Computed values

- MgPdCuGa [F-43m]: HSE06 hybrid DFT (remark: doubtful: it includes the strain energy of another functional's geometry) E_form -0.53 eV per atom
- BaSr2HfSn2O9 [P3m1]: r2SCAN meta-GGA E_form -2.86 eV per atom
- CuAl2AsTe2 [I-4m2]: DFT (PBEsol) E_form -0.32 eV per atom
- Y6In3PN2 [C2/m]: vdW-DF2 (remark: doubtful: it includes the strain energy of another functional's geometry) E_form -1.00 eV per atom
- Sn2Ge3S2Te3 [Cm]: DFT (PBEsol) E_form -0.22 eV per atom
- LaAgPdIn [R3m]: HSE06 hybrid DFT (remark: doubtful: it includes the strain energy of another functional's geometry) E_form -0.66 eV per atom
- BaMg4Ga2Pb [P4/mmm]: r2SCAN meta-GGA E_form -0.32 eV per atom
- Hf3Ru6InGa2 [Immm]: HSE06 hybrid DFT E_form -0.71 eV per atom
- Pb5CdS6 [C2/m]: revTPSS (remark: doubtful: it includes the strain energy of another functional's geometry) E_form -0.55 eV per atom
- HfRhPtZn [I-4m2]: DFT-LDA E_form -0.90 eV per atom
- Ba3SrHf2S8 [C2]: DFT (PBEsol) E_form -1.87 eV per atom
- YPt3B [P4mm]: r²SCAN+D3(BJ)-ATM E_form -1.01 eV per atom
- PbZnSnS3 [P3m1]: HSE06 hybrid DFT (remark: doubtful: it includes the strain energy of another functional's geometry) E_form -0.44 eV per atom
- BaZn2P2 [I4/mmm]: MS1 E_form -0.68 eV per atom
- ZnHgSn2O6 [R3]: DFT (PBEsol) E_form -1.35 eV per atom
- LaCuGa2Al [Imm2]: SCAN (remark: doubtful: it includes the strain energy of another functional's geometry) E_form -0.65 eV per atom